Computed values

compound  case  theory  remark  E_TS − E(gas-phase reactant) [eV]
reaction Ru(hfac)2(CO)2* → Ru(hfac)2(CO)* + CO* on Ru(0001) precovered with 5.0 O per nm²  1.59 nm² cell, hfac: hexafluoroacetylacetonate  rev-vdW-DF2  this method missed its lab check on clean surfaces' barriers; any barrier to entering the layer is left out  -2.13
the reaction CH3CH2OH* → CH3CH2O* + H* on Mo(110) precovered with 1.1 PhMe per nm²  1.75 nm² cell  optB88-vdW//rev-vdW-DF2  the same calculation in rev-vdW-DF2 missed its lab check on clean surfaces' barriers; any barrier to entering the layer is left out  -0.66
the reaction CH3OH* → CH2OH* + H* on Ir(211) precovered with 1.6 (MeCp) per nm²  1.82 nm² cell  optB88-vdW//rev-vdW-DF2  the same calculation in rev-vdW-DF2 missed its lab check on clean surfaces' barriers; any barrier to entering the layer is left out  -0.13